amorphous InGaZnO4 of low density (4.75 g/cm³), In atom (bonded to 5 O; 2.64 Å from the defect) at interstitial H (charge +1; as a hydroxyl; nearest metals Zn at 2.3 Å, Zn at 2.4 Å, In at 2.6 Å, Zn at 2.7 Å and Ga at 2.9 Å) by LAK on r2SCAN geometries (remark: such values missed their lab check, which had only other elements; a learned potential made the glass) → quadrupole coupling C_Q of ¹¹⁵In 265 MHz